Crystal, System, Theory, Remark, Initial-state part of the Al 2p shift (relative to the same atom without the defect) [eV], Final-state (screening) part of the Al 2p shift (relative to the same atom without the defect) [eV]
all-amorphous Al2O3-on-InGa3Zn2O8 stack, Al atom (bonded to 4 O at 1.73 to 1.86 Å; 1.9 Å from the defect's centre; 0.2 Å into the amorphous InGa3Zn2O8 from the interface) at N on O's site with added H (charge +4; spin moment 2 μB; 0.4 Å into the amorphous InGa3Zn2O8 from the interface) in a stack, PBEsol ΔSCF on HSE06 geometries, atoms' shifts narrowly missed their lab check; one small model of the interface; includes a wider rearrangement of the stack; an unsure alignment; the frozen core made Al's shifts 12% off in test molecules, 0.15, 0.07